Simulation summary

| Compound | System | Functional | Remark | Isotropic As-75 hyperfine coupling constant of the atom with the largest spin density, charge state -1 [MHz] |
|---|---|---|---|---|
| near-interface V_Ga-H defect in an Al2O3/As-terminated In0.5Ga0.5As(001) stack | 5.4 Å into the In0.5Ga0.5As from its upper (001) interface with Al2O3, arsenic-terminated (interface 1) | HSE06 hybrid DFT | one site in one model; this method missed its lab check | 314.8 |